First-principles data

r²SCAN gives a (110)-oriented surface of monoclinic Al₂Si₂O₇ in #15 (outermost layer O (out of SiO), subsurface Si (out of SiO) and O, from the bulk band edges) an ionization potential of 8.27 eV.